Simulation summary

We ran r2SCAN+U+rVV10 on VMn5O12 (C2/m, No. 12) and found that its atomic volume is 10.5 Å3/atom.
We ran r2SCAN+rVV10 on AuRb2Br2Cl2 (P-1, No. 2) and found that its atomic volume is 32.8 Å3/atom.
When AcRuIrGe2 (I-4m2) is calculated with r²SCAN, the atomic volume is 19.8 Å3/atom.
We ran r2SCAN+rVV10 on SiSe (Cmc2_1, No. 36) and found that its atomic volume is 24.4 Å3/atom.